First-principles data

compound  space group  method  result
F₆LiRaRh  #149  r2SCAN  number of 4d electrons per rhodium atom in filled states 7.1; centroid of the occupied Rh 4d PDOS (E_VBM = 0) -1.78 eV; number of 2p electrons per fluorine atom in filled states 5.7; centroid of the occupied F 2p PDOS (E_VBM = 0) -4.17 eV
C30H18O6  P-1  r²SCAN+rVV10  number of 2p electrons per carbon atom in filled states 2.7; centroid of the occupied C 2p PDOS (E_VBM = 0) -5.39 eV; number of 1s electrons per hydrogen atom in filled states 0.7; centroid of the occupied H 1s PDOS (E_VBM = 0) -7.15 eV; number of 2p electrons per oxygen atom in filled states 4.1; centroid of the occupied O 2p PDOS (E_VBM = 0) -6.09 eV
C₄H₁₃GaN₂  #2  r²SCAN+rVV10  number of 2p electrons per nitrogen atom in filled states 3.5; centroid of the occupied N 2p PDOS (E_VBM = 0) -4.07 eV; number of 1s electrons per hydrogen atom in filled states 0.7; centroid of the occupied H 1s PDOS (E_VBM = 0) -5.51 eV; number of 4s electrons per gallium atom in filled states 0.8; centroid of the occupied Ga 4s PDOS (E_VBM = 0) -5.96 eV
C₉H₁₃ClCuN₂O₃  #4  r²SCAN+rVV10  number of 2p electrons per carbon atom in filled states 2.7; centroid of the occupied C 2p PDOS (E_VBM = 0) -5.58 eV; number of 2p electrons per oxygen atom in filled states 4.8; centroid of the occupied O 2p PDOS (E_VBM = 0) -4.55 eV; number of 3p electrons per chlorine atom in filled states 5.7; centroid of the occupied Cl 3p PDOS (E_VBM = 0) -2.03 eV
BiMg₅Sn₄  #123  r2SCAN  number of 5s electrons per tin atom in filled states 1.8; band center ε_5s − EF of occupied Sn states -7.17 eV; number of 5p electrons per tin atom in filled states 3.3; band center ε_5p − EF of occupied Sn states -2.98 eV; number of 6s electrons per bismuth atom in filled states 1.9; band center ε_6s − EF of occupied Bi states -11.26 eV
B₆CLi  #38  r2SCAN  number of 2p electrons per boron atom in filled states 2.4; centroid of the occupied B 2p PDOS (E_VBM = 0) -4.68 eV; number of 2p electrons per carbon atom in filled states 3.2; centroid of the occupied C 2p PDOS (E_VBM = 0) -4.32 eV
Zr2Pt9Al  P4/mmm  r2SCAN  number of 4d electrons per zirconium atom in filled states 2.9; band center ε_4d − EF of occupied Zr states -3.86 eV; number of 5d electrons per platinum atom in filled states 9.0; band center ε_5d − EF of occupied Pt states -3.67 eV; number of 3p electrons per aluminum atom in filled states 2.1; band center ε_3p − EF of occupied Al states -5.06 eV
GaGe₃La₂Ni₄  #115  r2SCAN  number of 5d electrons per lanthanum atom in filled states 2.3; band center ε_5d − EF of occupied La states -2.74 eV; number of 4f electrons per lanthanum atom in filled states 0.2; band center ε_4f − EF of occupied La states -1.83 eV; number of 3d electrons per nickel atom in filled states 8.9; band center ε_3d − EF of occupied Ni states -1.91 eV
Cs₂GaKP₂  #72  r²SCAN+rVV10  number of 5p electrons per cesium atom in filled states 5.9; centroid of the occupied Cs 5p PDOS (E_VBM = 0) -9.66 eV; number of 3p electrons per potassium atom in filled states 6.0; centroid of the occupied K 3p PDOS (E_VBM = 0) -14.69 eV; number of 4s electrons per gallium atom in filled states 1.1; centroid of the occupied Ga 4s PDOS (E_VBM = 0) -6.30 eV
Al₅Ba₂₀O₄₄Ru₇  #6  r2SCAN  number of 5p electrons per barium atom in filled states 5.9; band center ε_5p − EF of occupied Ba states -12.24 eV; number of 3p electrons per aluminum atom in filled states 0.7; band center ε_3p − EF of occupied Al states -4.11 eV; number of 4d electrons per ruthenium atom in filled states 5.7; band center ε_4d − EF of occupied Ru states -4.70 eV
C₁₄H₉CuN₆S  #40  r²SCAN+rVV10  number of 1s electrons per hydrogen atom in filled states 0.6; centroid of the occupied H 1s PDOS (E_VBM = 0) -7.17 eV; number of 3p electrons per sulfur atom in filled states 4.4; centroid of the occupied S 3p PDOS (E_VBM = 0) -3.46 eV
BaV13O18  P1  r²SCAN+U  number of 5p electrons per barium atom in filled states 5.9; centroid of the occupied Ba 5p PDOS (E_VBM = 0) -13.20 eV; number of 3d electrons per vanadium atom in filled states 3.3; centroid of the occupied V 3d PDOS (E_VBM = 0) -2.48 eV; number of 2p electrons per oxygen atom in filled states 5.0; centroid of the occupied O 2p PDOS (E_VBM = 0) -5.26 eV
AlCa₅Mg₂  #55  r2SCAN  number of 3p electrons per aluminum atom in filled states 3.6; band center ε_3p − EF of occupied Al states -1.17 eV
LaPd₂Y  #38  r2SCAN  number of 5d electrons per lanthanum atom in filled states 2.2; band center ε_5d − EF of occupied La states -2.30 eV; number of 4f electrons per lanthanum atom in filled states 0.2; band center ε_4f − EF of occupied La states -2.31 eV; number of 4d electrons per yttrium atom in filled states 1.8; band center ε_4d − EF of occupied Y states -2.09 eV
BaAu6Ge2  P4/mmm  r2SCAN  number of 5p electrons per barium atom in filled states 6.0; band center ε_5p − EF of occupied Ba states -13.55 eV; number of 5d electrons per gold atom in filled states 9.7; band center ε_5d − EF of occupied Au states -4.47 eV; number of 4s electrons per germanium atom in filled states 1.6; band center ε_4s − EF of occupied Ge states -8.81 eV
F₉SbXe₂  #9  r²SCAN+rVV10  number of 5s electrons per antimony atom in filled states 0.6; centroid of the occupied Sb 5s PDOS (E_VBM = 0) -7.06 eV; number of 5p electrons per antimony atom in filled states 0.8; centroid of the occupied Sb 5p PDOS (E_VBM = 0) -3.92 eV; number of 5p electrons per xenon atom in filled states 4.6; centroid of the occupied Xe 5p PDOS (E_VBM = 0) -1.84 eV
Er₂F₃LiO₈S₂  #60  r2SCAN  number of 5d electrons per erbium atom in filled states 1.1; centroid of the occupied Er 5d PDOS (E_VBM = 0) -4.21 eV; number of 3p electrons per sulfur atom in filled states 1.2; centroid of the occupied S 3p PDOS (E_VBM = 0) -6.01 eV; number of 2p electrons per oxygen atom in filled states 4.9; centroid of the occupied O 2p PDOS (E_VBM = 0) -2.59 eV
C₁₂H₁₄N₄O₈P₂  #2  r²SCAN+rVV10  number of 2p electrons per carbon atom in filled states 2.8; centroid of the occupied C 2p PDOS (E_VBM = 0) -4.63 eV; number of 1s electrons per hydrogen atom in filled states 0.6; centroid of the occupied H 1s PDOS (E_VBM = 0) -6.00 eV; number of 3p electrons per phosphorus atom in filled states 1.1; centroid of the occupied P 3p PDOS (E_VBM = 0) -5.03 eV
farringtonite (magnesium phosphate)  -  r2SCAN  number of 3p electrons per phosphorus atom in filled states 1.0; centroid of the occupied P 3p PDOS (E_VBM = 0) -4.70 eV; number of 2p electrons per oxygen atom in filled states 5.2; centroid of the occupied O 2p PDOS (E_VBM = 0) -2.43 eV
Ba₂MnO₆Ti  #225  r²SCAN+U  number of 2p electrons per oxygen atom in filled states 5.1; centroid of the occupied O 2p PDOS (E_VBM = 0) -2.05 eV
YZr2F11  Ibam  r2SCAN  number of 4d electrons per yttrium atom in filled states 0.9; centroid of the occupied Y 4d PDOS (E_VBM = 0) -2.39 eV; number of 4d electrons per zirconium atom in filled states 1.4; centroid of the occupied Zr 4d PDOS (E_VBM = 0) -2.93 eV; number of 2p electrons per fluorine atom in filled states 5.6; centroid of the occupied F 2p PDOS (E_VBM = 0) -1.58 eV
Be₁₂Mo  #139  r2SCAN  number of 4d electrons per molybdenum atom in filled states 5.2; band center ε_4d − EF of occupied Mo states -2.67 eV
Br₆KSnY  #163  r²SCAN+rVV10  number of 3p electrons per potassium atom in filled states 6.0; centroid of the occupied K 3p PDOS (E_VBM = 0) -12.62 eV; number of 4d electrons per yttrium atom in filled states 1.7; number of 5s electrons per tin atom in filled states 2.0; centroid of the occupied Sn 5s PDOS (E_VBM = 0) -4.59 eV; number of 5p electrons per tin atom in filled states 1.4
AmCs₃F₇  #8  r2SCAN  number of 5p electrons per cesium atom in filled states 5.9; centroid of the occupied Cs 5p PDOS (E_VBM = 0) -6.06 eV; number of 6d electrons per americium atom in filled states 1.1; centroid of the occupied Am 6d PDOS (E_VBM = 0) -3.36 eV; number of 5f electrons per americium atom in filled states 5.7; centroid of the occupied Am 5f PDOS (E_VBM = 0) -0.92 eV